Ga10Si2O19 (#6) by DFT (r2SCAN) => electronic part of the relative permittivity at the r²SCAN level 3.11
CoAl2F9 (P-3m1) by DFT (r2SCAN) => maximum magnetic moment on an individual atom 3.13 μ_B, volume magnetization μ0M 0.00 T, min(E_non-FM) − EFM -5 meV per magnetic atom
LaPr3 (#139) by DFT (r2SCAN) => formation enthalpy 0.0 eV atom⁻¹
SrBi2O6 (P-31m), gap: HSE06, wavelength: 589, thickness: 500 by HSE06 (with r²SCAN's spin-orbit coupling added) => calculated energy gap including spin-orbit interaction 2.83 eV, calculated offset of the smallest direct gap above the band gap in the presence of spin-orbit interaction 0.13 eV [measured: optical gap 2.0 eV (diffuse reflectance)]